crystal & system & method & remark & average Ti polar off-centering along a [Å] & average b-axis polar displacement of titanium atoms [Å] & mean polar off-centring of titanium along the c axis [Å] \\
\hline
perovskite CaTiO3 with 1 C for Ti in 8 formula units & stress-free, space group P1, pseudocubic axes a ≤ b ≤ c & LDA & not checked against measurements; includes local shifts around the defects & 0.030 & 0.030 & 0.058 \\
SrTiO3–SrZrO3 perovskite superlattice with (110) orientation & 3:1 cation-layer sequence, relaxed to zero stress, P21, a_pc ≤ b_pc & PBEsol & not checked against measurements; omits the quantum motion that keeps real SrTiO3 non-polar & 0.000 & 0.000 & 0.140 \\